Simulation summary

Q: What does r2SCAN give for NiTi2ZrSi4 in Pm?
A: The mean separation ⟨d⟩ between titanium and its 8 closest neighbors is 2.675 Å.